Calculated properties

According to DFT (LDA), a 5-layer stack of WSe2 in AbA BcB AbA CaC AbA stacking (sites lettered from the bottom, anions in capitals) (remark: not checked against measurements; the LDA lacks long-range dispersion) has a layer-layer binding energy per vdW interface of 12.44 meV Å⁻².
According to r²SCAN+rVV10, a 3-layer stack of BN in Ab Bc Ca stacking (sites lettered from the bottom, anions in capitals) (remark: not checked against measurements) has a layer-layer binding energy per vdW interface of 20.74 meV Å⁻².